According to DFT (r2SCAN), HfNb2VC4 [P4/mmm] has a formation enthalpy of -0.7 eV/atom. When CdS (P63mc) is measured, the electron mobility is 350 cm²/(V s) (300 K, undoped). When unstrained CdS (wurtzite, P63mc) is measured, the hole mobility is 50 cm²/(V s) (300 K). At the PBEsol on HSE06 bands with spin–orbit coupling level, wurtzite cadmium sulphide [P6$_3$mc, No. 186] (+0.5% biaxial strain parallel to (11$\bar{2}$0)) shows a mean mobility of electrons over crystal directions at 300 K of 389.3 cm²/(V s), an electron mobility at 300 K averaged over directions in the strained plane of 389.0 cm²/(V s), an out-of-plane component of the electron mobility μ$_n$ under in-plane strain (300 K) of 389.8 cm²/(V s), an orientation-averaged mobility of holes at 300 K of 26.64 cm²/(V s), a mean in-plane hole mobility at 300 K (plane of strain) of 20.40 cm²/(V s) and a hole mobility perpendicular to the strained plane at 300 K of 39.13 cm²/(V s). According to DFT (PBEsol), Ga$_5$PAs$_3$Sb [Imm2, No. 44] has a volume per atom of 23 Å3/atom. According to hybrid DFT (HSE06), molybdenum tetraboride (MoB$_4$) [P6$_3$/mmc, No. 194] has a volume per atom of 8 Å3/atom. At the DFT (PBEsol) level, Zn$_2$SnSe$_4$ (zinc tin selenide) [I$\bar{4}$, No. 82] (remark: doubtful) shows a static relative permittivity of 12. According to hybrid DFT (HSE06), Pb3CdSe2Te2 [R3m] has a calculated E$_g$ of 0.9 eV. According to hybrid DFT (HSE06), BeZn$_4$SSe$_4$ [R3m, No. 160] has a formation enthalpy of -0.9 eV/atom. According to DFT (r2SCAN), Na$_3$TeO$_3$F$_3$ [R3, No. 146] has a formation enthalpy of -2.1 eV/atom. At the DFT (PBEsol) level, Ba$_3$Ag$_2$Cd$_2$As$_4$ (barium silver cadmium arsenide) [P$\bar{3}$m1, No. 164] (keeping the Ba$_3$Au$_2$Cd$_2$As$_4$ lattice) shows a nearest-neighbor distance averaged over all atoms of 2.848 Å and an average distance from the Ag site to its 3 nearest neighbors of 2.606 Å. At the DFT (r2SCAN) level, Si$_5$C [I$\bar{4}$m2, No. 119] (2.5 GPa) shows a calculated E$_g$ of 0.0 eV. At the DFT (r2SCAN) level, CaBi intermetallic [P6$_3$/mmc, No. 194] (ε$_{biax}$ = +1.6% in the (0001) plane, all other strains zero) shows a calculated E$_g$ of 0.0 eV. According to PET-OMAD-S (machine-learned potential), Cd$_2$Hg$_4$STe$_5$ [P3m1, No. 156] has a lowest optical phonon frequency at Γ (imaginary shown as negative) of 12.17 1/cm.